Computed values

* monoclinic tin zirconium bromide (SnZrBr6) in C2/m, no. 12, two-dimensional crystal, layer count 1: GW (G0W0 from r2SCAN) theoretical E_g 3.98 eV
* monoclinic Ru-Cu compound Ru3Cu8 in C2/m, no. 12, silver at the ruthenium position (next to 11 Cu and 1 Ru), substituted fraction x = 1/9: optPBE-vdW electronic DOS in a window of about ±0.4 eV centered on the Fermi energy 0.957 states/eV per atom
* MgSc6HfN8 in C2/m, neutral Sc vacancy (site 1 of 3), 48-atom cell, from the pure elements: r2SCAN+D3(BJ)-ATM formation energy E_f 10.07 eV
* rhombohedral ZnY8Te4Se3 in R-3m, no. 166, neutral zinc-on-yttrium antisite defect (next to 2 Se, 3 Te and 1 Zn), 32-atom host supercell, chemical potentials taken from the elemental phases: r²SCAN formation energy E_f 2.18 eV
* CsLuTe2 in R-3m, (11-20) surface, 8.8 Å film: EV93 ionization potential (IP) 3.88 eV
* tetragonal AgNaBeSiSe4 in I-4, no. 82: PET-OMat-S (machine-learned potential) elastic tensor component C44 18.92 GPa, highest Γ-point phonon frequency of the simulation cell 473.0 cm^-1, Poisson's ratio (Hill) 0.365, longitudinal wave velocity of the polycrystalline aggregate 3.797 km s⁻¹, polycrystalline transverse sound velocity 1.752 km s⁻¹, Debye temperature derived from elastic moduli 205.0 K
* InAlTe2 in R3m, (11-20) surface, 4.1 Å film: r²SCAN ionization potential (IP) 5.52 eV
* monoclinic Fe-Rh compound Fe5Rh(100) slab in C2/m, no. 12, 12.9 Å thick film: HSE theoretical E_g 0.00 eV
* monoclinic ordered Hf0.25Zr0.75S1.5Se0.5 in P2/m, no. 10: rVV10 theoretical largest gap near E_F 0.499 eV, theoretical E_gap (HOMO-LUMO) 0.499 eV
* stannite HgCu2GeS4, nickel at the mercury position, substituted fraction x = 1/4: HSE (remark: doubtful) total magnetization of the cell 2 Bohr magnetons
* tetragonal V-Ru compound V2Ru3 in I4/mmm, no. 139, neutral ruthenium-site vacancy (4-fold site), supercell of 25 atoms, under vanadium-rich conditions: HSE (remark: doubtful: it includes the strain energy of another functional's geometry) formation energy E_f 1.39 eV
* Ac2SiBr2, neutral silicon-on-bromine antisite defect in a sheet, 35-atom supercell: r²SCAN (remark: doubtful) E_vac − E_F 3.83 eV
* tetragonal YbOBr in P4/nmm, no. 129, two-dimensional crystal, layer count 1: r2SCAN+D3(BJ) E_vac − E_F 7.10 eV
* monoclinic AlGa2NiRh2Hf3 in Cm, no. 8, neutral hafnium-site vacancy (site 2 of 2), 27-atom host supercell, chemical potentials taken from the elemental phases: SG4 (remark: doubtful: it includes the strain energy of another functional's geometry) formation energy E_f 3.87 eV
* trigonal Ag-Cu-In compound Ag4CuIn(11-20) slab in P3m1, no. 156, 8.8 Å thick film: HSE (remark: doubtful) electronic DOS in a window of about ±0.2 eV centered on the Fermi energy 0.357 states/eV per atom
* orthorhombic Ba-Mg-Bi compound Ba2MgBi2(110) slab in Cmc21, no. 36, 19.2 Å thick film: HSE theoretical E_g 0.94 eV